Simulation summary

* CdZn₇S₆Te₂ in No. 8, neutral Li at an interstitial site (Liᵢ), relative to the pure elements, supercell of 32 atoms: r²SCAN+SOC (remark: doubtful: it includes the strain energy of another functional's geometry) defect formation energy 0.67 eV
* InGaTe₃ in No. 14, (001)-oriented surface, 5.5-Å-thick slab: DFT-HSE06 computed smallest direct gap 2.342 eV
* PtAg₃ in No. 12, (010)-oriented surface, 5.7-Å-thick slab: r²SCAN+SOC work function 4.36 eV
* FeB4 in P63/mmc, Al substituting for B (7-fold site), 1 in 32: DFT-PBEsol substitution energy 2.29 eV
* Zr2TiAl in Fm-3m, (110) surface, 7.2 Å film: HSEsol density of states within about 0.2 eV of the Fermi level 0.476 states/eV per atom, spin polarisation near the Fermi level -19.95 %, largest spin moment on one atom 1.773 μB
* Rb₆Li₂Ag₄Bi₃Sb in No. 8: DFT-HSE06 density 4.782 g/cm³, mean distance to the nearest neighbour 3.133 Å, lattice constant a 14.08 Å, lattice constant b 12.23 Å, lattice constant c 9.171 Å, β of the conventional cell 131.4 °
* LaAuGa₂ in No. 12: DFT-r2SCAN lattice constant a 7.533 Å, lattice constant b 4.352 Å, lattice constant c 5.969 Å, density 8.895 g/cm³, mean distance to the nearest neighbour 2.765 Å, mean distance from Ga to its 10 nearest neighbours 2.979 Å
* Ag₃Cu in No. 129, (100)-oriented surface, 8.5-Å-thick slab: vdW-DF-C09 density of states within about 0.2 eV of the Fermi level 0.356 states/eV per atom
* Rb₂PoBr₆ in No. 225, Po-site Te (Te_Po), 1-in-4 replacement: DFT-r2SCAN substitution energy 0.68 eV
* Au₃InAl in No. 11: DFT-PBEsol energy of formation -0.26 eV per atom
* TaWS₂Se₂ in No. 156, neutral vacant Se site (Va_Se) (next to 3 Ta), relative to the pure elements, supercell of 24 atoms: PET-MAD-S 1.6 (machine-learned potential) (remark: doubtful: it includes the strain energy of another functional's geometry) defect formation energy 2.85 eV
* Hf₂CuGe in No. 11, (010)-oriented surface, 3.7-Å-thick slab: DFT-PBEsol work function 3.86 eV
* PbSnSe2 in P4/nmm, (100) surface, 8.5 Å film: DFT-r2SCAN (remark: doubtful: it includes the strain energy of another functional's geometry) surface energy 0.21 J/m²
* GaAl₂PSb₂ in No. 44: MS1 mean electron mass 0.20 electron masses
* Rh3Sn in P63/mmc, neutral Sn-on-Rh antisite, 24-atom cell, Sn-rich: SOGGA (remark: doubtful: it includes the strain energy of another functional's geometry) defect formation energy -0.71 eV
* Zr₂Pt₄S₆AsSe₅ in No. 8, short dopant–dopant distance: HSE06+D3(BJ) (remark: doubtful: it includes the strain energy of another functional's geometry) interaction energy of the pair (negative for attraction) -0.087 eV